First-principles data

| Compound | Symmetry | System | Functional | Result |
|---|---|---|---|---|
| ordered Si2.5Ge0.5N4 | Pm | neutral V_Si (site 2 of 5), 28 atoms/cell | r²SCAN | mean outward shift of the defect site's first shell of neighbours 0.102 Å; largest shift of a host atom 0.253 Å |
| B2Co2FeNi(110) surface | Fmm2 | 7.2 Å thick film | BLYP | magnetic moment 0.75 μB per atom |